Br6 Cs2 Mn1 [Fm-3m], (110) surface, 11.2 Å thick film; hybrid DFT (HSE06); calculated band gap 1.22 eV
Co3Ag2Cu2 [R3m], (11-20) surface, 3.9 Å film; DFT-PBEsol; work function 4.45 eV